Computed values

## aminated monoclinic HfO2(001), with 3.8 bridging NH2 and 3.8 bridging OH per nm², surface Hf atom (bonded to 5 O and N, and to O of the adsorbate; 1.2 Å below the adsorbate-free surface's top heavy atom) beside intact adsorbed acetylacetone (enol), coverage 0.95 per nm²
HSE06 ΔSCF on r2SCAN+rVV10 geometries results
remark: its lab check passed, but had no case like this; the surface is metastable, as it has a lower form; its calibration, in a metal, may not carry over; at best metastable, as a reacted form is lower; less sure for a transition metal in a compound
Hf 4f7/2 binding energy (referenced to the vacuum level of the adsorbate-free surface, calibrated to one measured line): 20.74 eV